{"compound": "RbHg2NpBr8", "space_group": "P-1", "method": "r2SCAN+rVV10", "volume per atom [Å³/atom]": 35.1}
{"compound": "NbSi₆Ti₂(0 1 0) slab", "space_group": "C222", "system": "terminated by a half-occupied layer of Nb over 2 Si", "method": "r2SCAN", "azimuthally averaged tensile surface stress [N/m]": 0.9}
{"compound": "bixbyite In2O3", "space_group": "Ia-3", "system": "Si on In's site next to interstitial O", "method": "r2SCAN", "metastable acceptor level (-/0) above Ev [eV]": 1.27}
{"compound": "Nb₃S₆Sn(0001) slab", "space_group": "P6₃22", "system": "terminated by a half-occupied layer of Sn over 3 S", "method": "r2SCAN", "work function Φ [eV]": 4.40}